DFT results

When the 5-cation-layer free-standing R3 HfO$_{2}$(111) slab (indexed on a 5.1 × 5.1 × 5.1 Å cell, at +1.5% biaxial strain, bare, faces named by its polarization as cut) is calculated with r2SCAN on r2SCAN+rVV10 geometries (remark: not checked against measurements; the film left that phase as it relaxed, and what it became depends on the search), the (E$_{slab}$ − N·E$_{bulk}$)/(2A), with E$_{bulk}$ at the same strain as the slab is 1.004 J/m^2, the total energy referenced to the zero-strain bulk monoclinic phase (space group P21/c) is 499.3 meV per cation and the vacuum-level shift on going from the negatively to the positively polarised face is -2.10 eV.
When a freestanding (001)-oriented tetragonal Hf$_{0.5}$Zr$_{0.5}$O$_{2}$ (P42/nmc) thin film with a thickness of 6 cation layers (indexed on a 3.6 × 3.6 × 5.2 Å cell, Hf and Zr in alternate planes, in-plane lattice relaxed, with areas as cut, bare) is calculated with r2SCAN+rVV10 (remark: not checked against measurements; the film left that phase as it relaxed, and what it became depends on the search), the surface excess energy per unit area relative to the parent crystal, averaged over both sides is 1.228 J/m^2, the energy measured from that of the bulk P21/c monoclinic structure is 421.9 meV per cation and the absolute vacuum-level difference between the two surfaces is 0.00 eV.
When a freestanding (011)-oriented ZrO$_{2}$ thin film 8 cation layers thick, cut from the ferroelectric orthorhombic Pca2_1 phase (polar axis along c, 1×2 cell, OH⁻ added to the positive face and H⁺ to the negative face, 3 of each per 76 Å² cell) is calculated with LDA on r2SCAN+rVV10 geometries (remark: not checked against measurements; includes the effect of the field from its faces' net charge; it may have no barrier to the lower form; only metastable), the surface excess energy per unit area relative to the parent crystal and gaseous H$_{2}$O at 0 K, averaged over both sides is 0.967 J/m^2 and the E − E$_{ref}$ (ref.: bulk monoclinic P21/c with isolated H$_{2}$O at 0 K) is 325.4 meV per cation.